## InGaZnO4 (amorphous, quench rate = 3 K/ps), Ga atom (bonded to 4 O; 3.38 Å from the defect) at interstitial H (charge -1; as a hydroxyl; nearest metals Ga at 2.4 Å, Zn at 2.5 Å, Zn at 2.6 Å, In at 2.7 Å and In at 2.8 Å)
r2SCAN results
remark: not checked against measurements; a learned potential made the glass; metals trap two of the electrons, and in HSE06 such forms are almost never as stable as charge +1; includes a lasting rearrangement of the glass; without the cell's charged background, about 0.2 eV higher per unit of positive charge; with the core hole its sign may differ
initial-state Ga 1s binding-energy shift (relative to its element's mean in the defect-free film): 0.27 eV
initial-state Ga 1s binding-energy shift (relative to the same atom without the defect): 0.27 eV

## amorphous In-Ga-Zn oxide (In:Ga:Zn = 1:3:2), Ga atom (bonded to 4 O; to 5 O without the defect; 3.41 Å from the defect) at interstitial H (charge -1; as a hydroxyl; nearest metals Ga at 2.4 Å, Zn at 2.5 Å, In at 3.1 Å, Ga at 3.4 Å and Zn at 3.7 Å)
r2SCAN results
remark: not checked against measurements; a learned potential made the glass; it may ionize in a larger cell; metals trap two of the electrons, and in HSE06 such forms are almost never as stable as charge +1; without the cell's charged background, about 0.2 eV higher per unit of positive charge; with the core hole its sign may differ
initial-state Ga 1s binding-energy shift (relative to its element's mean in the defect-free film): -0.04 eV
initial-state Ga 1s binding-energy shift (relative to the same atom without the defect): -0.19 eV

## amorphous gallium zinc oxide with an atomic Ga:Zn ratio of 5:1, Ga atom (bonded to 5 O; 3.61 Å from the defect) at interstitial H (charge +1; as a hydroxyl; nearest metals Ga at 2.4 Å, Ga at 2.6 Å, Ga at 2.6 Å, Ga at 2.8 Å and Ga at 3.4 Å)
r2SCAN results
remark: not checked against measurements; a learned potential made the glass; includes a lasting rearrangement of the glass; without the cell's charged background, about 0.2 eV higher per unit of positive charge; with the core hole its sign may differ
initial-state Ga 1s binding-energy shift (relative to its element's mean in the defect-free film): -0.08 eV
initial-state Ga 1s binding-energy shift (relative to the same atom without the defect): 0.07 eV

## amorphous Ga2O3, Ga atom (bonded to 5 O; to 6 O without the defect; 2.58 Å from the defect) at an O vacancy (charge +2; the missing O was bonded to 4 Ga; nearest metals Ga at 1.9 Å, Ga at 2.1 Å, Ga at 2.4 Å, Ga at 2.6 Å and Ga at 3.1 Å)
r2SCAN results
remark: not checked against measurements; a learned potential made the glass; without the cell's charged background, about 0.2 eV higher per unit of positive charge; with the core hole its sign may differ
initial-state Ga 1s binding-energy shift (relative to its element's mean in the defect-free film): 0.28 eV
initial-state Ga 1s binding-energy shift (relative to the same atom without the defect): 0.39 eV